Computed values

We ran transition-state theory on HSE06-D3(BJ)//r2SCAN+rVV10 on trimethylgallium adsorbed on a-SiO2 (4.1 OH/nm²) (1.45 nm² supercell) (remark: not checked against measurements; one patch of a glass that a learned potential made; the slab has a lower form) and found that its Arrhenius E_des for intact molecular desorption at 250 °C is 0.61 eV, its base-10 logarithm of the rate constant for desorption of the intact molecule in s⁻¹ at 150 °C is 10.6, its base-10 logarithm of the rate constant for desorption of the intact molecule in s⁻¹ at 250 °C is 12.0 and its base-10 logarithm of the rate constant for desorption of the intact molecule in s⁻¹ at 350 °C is 12.9.